First-principles data

VCo2Ni (R-3m); r²SCAN; ρ_calc 8.69 g/cc; energy relative to competing phases 14 meV/atom; cohesive energy per atom 4.81 eV atom⁻¹; DOS at EF 0.61 per eV per atom
Sr4Nb25O40 (P2/m); r²SCAN; magnetic moment per atom 0.00 μB per atom
TiV₆Mo₃ (P2₁/m); r2SCAN, with independent particles; imaginary part of the film's refractive index at 193 nm 2.57; refractive index n of the film at 193 nm 0.73; absorber thickness for OD = 3 at λ = 193 nm 44 nm
Ba₃TaSb₃O (Pnma); perturbation theory (r2SCAN); electronic contribution to the dielectric constant as entered in AMSET 8.0
Hg₂BeTe₃ (Cc); r2SCANh; mean atomic volume 30.2 Å³/atom
LaHS(112̄4) surface (P6₃/mmc); r²SCAN; surface energy γ 0.99 J m⁻²
Sc₃Zr₂In₃ (Immm); r²SCAN; shear modulus G 44 GPa; elastic modulus (E) 112 GPa
pyrite-type SnO₂; HSE06 with spin-orbit coupling where it matters, at 300 K; n-type DOS effective mass md* at the HSE06 level 0.20 m₀